{"formula": "reactant complex of the gas-phase reaction Ti(N(CH3)2)4 + Si(OH)(NH2)3 → Ti(OSi(NH2)3)(N(CH3)2)3 + HN(CH3)2", "case": "singlet; second reactant: a molecular model of a silanol on nitride; surface modeled: silicon nitride", "xc": "ωB97X-D3(BJ)", "titanium–nitrogen distance for the bond that the reaction cleaves [angstrom]": 1.94, "Ti-N MBO (bond broken on reaction)": 0.77, "hydrogen–oxygen distance for the bond that the reaction cleaves [angstrom]": 0.98, "H-O MBO (bond broken on reaction)": 0.86, "separation of the titanium and oxygen atoms between which the reaction forms a bond [angstrom]": 3.90, "Mayer bond order (MBO) of the Ti–O bond created during the reaction": 0.02}
{"formula": "surface decomposition of AlHI* to AlI* + H* on the Al termination of Al3Ta(110)", "xc": "RPBE//rev-vdW-DF2", "remark": "the top lies below the separated reactants or products", "activation energy (Ea) relative to the adsorbed reactant state [eV]": 0.46}